Simulation summary

CsSrVO$_{4}$ (No. 11) was studied in HSE06, where its calculated smallest direct band-gap energy E$_{g}$,dir equals 5.69 eV and its calculated electronic band gap E$_{g}$ with SOC included equals 5.67 eV.